Simulation summary

| compound | symmetry | case | theory | volume [Å³ per atom] |
|---|---|---|---|---|
| orthorhombic Ge$_{2}$SiN$_{4}$ | No. 74 | -2.25% biaxial strain in the (001) plane | r²SCAN | 9.1 |